Formula & Symmetry & Method & Result \\
\hline
InLaSi & #194 & DFT-PBEsol & formation energy per atom -0.54 eV per atom \\
InScSe$_{3}$Zn & #63 & OFR2 & V/N 23.8 Å³ per atom \\
Ti2RhPtGa2 & P-6m2 & DFT (LDA) & density of states N(E) averaged over approximately E$_{F}$ ± 0.2 eV 0.521 states/eV per atom \\
CdRh$_{2}$Zn & #225 & HISS & incompressibility 171 GPa \\